Calculations on the point defect Cl_O (next to 2 W) in WReO₆ (P4/mmm, No. 123) (8.33% Cl) with GGA-PBEsol yield a lattice constant a of 5.296 Å, a unit-cell parameter c of 3.860 Å, a mean distance between the dopant and its 2 nearest neighbours of 2.343 Å and a change in average atomic volume of -0.362 %.